First-principles data

barium hafnium oxide Ba2HfO4 (space group I4/mmm, tetragonal)
functional: RPA on RPBE's orbitals, for r2SCAN+rVV10's lowest face
RPA surface energy: 0.64 J/m^2

La3MgO (space group Pm-3m)
functional: RPA on RPBE's orbitals, for r2SCAN+rVV10's lowest face
RPA surface energy: 1.01 J/m^2

TaNbN2 (space group Imm2)
functional: RPA on RPBE's orbitals, for r2SCAN's lowest face
RPA surface energy: 3.23 J/m^2

tantalum gallium arsenide TaGaAs (space group P4/nmm, tetragonal)
functional: RPA on RPBE's orbitals, for r2SCAN's lowest face
RPA surface energy: 1.17 J/m^2

K2HfO3 (space group Immm)
functional: RPA on RPBE's orbitals, for r2SCAN+rVV10's lowest face
RPA surface energy: 0.27 J/m^2

TaGa intermetallic (space group Cmcm, orthorhombic)
functional: RPA on RPBE's orbitals, for r2SCAN's lowest face
RPA surface energy: 1.99 J/m^2

Al1 Na2 Ni2 Rh2 Si3 (space group P4mm, tetragonal)
functional: RPA on RPBE's orbitals, for r2SCAN+rVV10's lowest face
RPA surface energy: 0.35 J/m^2

NiAs-type NbS
functional: RPA on RPBE's orbitals, for r2SCAN's lowest face
RPA surface energy: 1.01 J/m^2

scandium copper sulfide Sc2CuS (space group Cmcm, orthorhombic)
functional: RPA on RPBE's orbitals, for r2SCAN+rVV10's lowest face
RPA surface energy: 0.78 J/m^2

V2MoRu (space group Fm-3m)
functional: RPA on RPBE's orbitals, for r2SCAN+rVV10's lowest face
RPA surface energy: 3.32 J/m^2

Bi2 O1 S2 (space group P4/nmm, tetragonal)
functional: RPA on RPBE's orbitals, for r2SCAN+rVV10's lowest face
RPA surface energy: 0.25 J/m^2

Ni2ZnSi (space group P4/mmm)
functional: RPA on RPBE's orbitals, for r2SCAN's lowest face
RPA surface energy: 1.55 J/m^2

copper aluminum hafnium nitride CuAlHf2N4 (space group P3m1, trigonal)
functional: RPA on RPBE's orbitals, for r2SCAN's lowest face
RPA surface energy: 1.82 J/m^2